Simulation summary

1. Na2 Ni1 O4 Pb1 (P2/m): DFT-LDA net magnetic moment μ 0.25 Bohr magnetons per atom
2. Ba2 F2 Fe2 O1 Se2 (I4/mmm): GGA-PBEsol net magnetic moment μ 0.88 Bohr magnetons per atom
3. S3 Se1 Te4 V4 (Cm): HSE06+D3(BJ) net magnetic moment μ 0.43 Bohr magnetons per atom
4. Co4 Cu5 Ni1 (P2/m), +0.8% uniaxial strain along [100]: EV93 net magnetic moment μ 0.73 Bohr magnetons per atom